Computed values

According to PBEsol on HSE06 geometries, substitutional Pt paired with substitutional As in c-silicon (charge -1, spin 1, about C3v symmetry, nucleus: Si with 4 Si at 2.35 to 2.36 Å, 5.99 Å from the atom with the most spin, mean of 3 alike) (remark: the ground state is unsure; sensitive to the k-mesh) has a net spin on the atom (in its Voronoi cell) of 0.012 electrons.